Calculated properties

Hf<sub>2</sub>ZrCN<sub>2</sub> in P3m1 | DFT (r2SCAN) | unit-cell edge length a 3.248 Å | lattice parameter c 7.946 Å | ρ 11.17 g/cm3 | average nearest-neighbor distance 2.259 Å | minimum first-shell coordination distance d<sub>min</sub> of Zr 2.308 Å | distance from zirconium to the furthest atom in its first coordination sphere 2.370 Å
BaPd<sub>2</sub>Ga in R-3m | DFT (r2SCAN) | unit-cell edge length a 4.419 Å | ρ 7.376 g/cm3 | average nearest-neighbor distance 2.773 Å
PdCo<sub>8</sub> in I4/mmm, +2% biaxial strain parallel to (001) | DFT (r2SCAN) | unit-cell edge length a 7.739 Å | lattice parameter c 3.459 Å | ρ 9.265 g/cm3 | average nearest-neighbor distance 2.459 Å | minimum first-shell coordination distance d<sub>min</sub> of Pd 2.565 Å | distance from palladium to the furthest atom in its first coordination sphere 2.613 Å
ScHfZr<sub>3</sub> in Cm, +2.4% biaxial strain parallel to (001) | DFT (r2SCAN) | unit-cell edge length a 10.37 Å | lattice parameter b 4.617 Å | lattice parameter c 7.244 Å | ρ 6.950 g/cm3 | average nearest-neighbor distance 3.150 Å | minimum first-shell coordination distance d<sub>min</sub> of Hf 3.169 Å